DFT results

| Crystal | Case | Theory | Remark | Core-level Au 4f7/2 binding energy (from the Fermi level, calibrated to one measured line) [eV] | Core-level Au 4f7/2 binding-energy shift (relative to the substrate's own line) [eV] |
|---|---|---|---|---|---|
| clean Au(111) surface | surface Au atom (bonded to H and 9 Au; 0.1 Å above the adsorbate-free surface's top heavy atom; one of 3 alike) beside the adsorbed product of the step SiH4 → SiH3* + H*, coverage 0.86 × 10¹⁴ cm⁻² | RPBE ΔSCF on r²SCAN+rVV10 geometries | its lab check passed, but had no case like this; the real surface's full reconstruction is left out; the product may have lower forms | 83.76 | -0.18 |